DFT results

Calculations on Hf2ZrSe4Te2 in P-3m1 (+1.5% biaxial strain in the (0001) plane, other dimensions held) with SCAN+rVV10 yield a density of states within about 0.2 eV of the Fermi level of 0.100 states/eV per atom, an energy relative to the unstrained cell of 3.584 meV/atom and a mean in-plane stress, positive in tension of 1.524 GPa.